{"compound": "Mg2MnF6", "space_group": "P-31m", "method": "r²SCAN+rVV10", "largest atomic magnetic moment [μ_B]": 4.29, "magnetization [T]": 0.00, "ferromagnetic stabilization energy relative to the lowest competing magnetic order [meV per magnetic atom]": -1}
{"compound": "Dy3BiO3", "space_group": "No. 12", "method": "G0W0@r²SCAN", "remark": "4f levels left out", "theoretical Eg (G0W0) [eV]": 1.06}